Crystal & Space group & Case & Method & Average distance from each atom to its closest neighbor [Å] & ⟨d$_{NN}$⟩ (Pt site, 6-fold coordination) [Å] \\
\hline
vacancy-ordered double perovskite Rb2PtBr6 & Fm-3m & on the lattice of Rb2SeBr6 & DFT-PBE & 2.804 & 2.506 \\